Computed values

Within r²SCAN on HSE06 geometries, Tc on Zn's site in wurtzite ZnO (space group P63mc) (charge +1, spin 2, about Cs symmetry) is found to have a spin population summed over all O atoms of 0.70 electrons, a spin population summed over all Tc atoms of 3.17 electrons and a spin population summed over all Zn atoms of 0.13 electrons.
Tc on Zr's site in monoclinic ZrO2 (space group P21/c) (charge +2, spin 1/2, about C1 symmetry) was studied in DD-PBE0 on HSE06 geometries, where its spin population summed over all O atoms equals 0.19 electrons, its spin population summed over all Tc atoms equals 0.79 electrons and its spin population summed over all Zr atoms equals 0.02 electrons.